La3Pd2Ag3 (space group Cmcm)
functional: r²SCAN
5d-projected local density of states at the Fermi level per eV per lanthanum atom: 0.85
4f-projected local density of states at the Fermi level per eV per lanthanum atom: 0.089
4d-projected local density of states at the Fermi level per eV per palladium atom: 0.10
4d-projected local density of states at the Fermi level per eV per silver atom: 0.035

MgCd2(PO4)2 (space group P-1, no. 2)
functional: r2SCAN shifted to the HSE06 gap
refractive index n (λ → ∞): 1.68
optical permittivity ε_opt: 2.83
refractive index n (λ = 589 nm): 1.70
long-wavelength Δn: 0.024
birefringence at a wavelength of 589 nm: 0.024
Abbe no.: 60

SrSiN2 (space group P2_1/c, no. 14)
functional: r²SCAN
C44: 40.4 GPa
C55: 66.2 GPa
C66: 30.9 GPa
C15: 7.5 GPa
C25: -1.3 GPa
C35: -60.3 GPa

Hf2Ni3Zn (space group P4mm, no. 99)
functional: r²SCAN
(ρλ)_max (worst transport axis): 32.2 ×10⁻¹⁶ Ω m²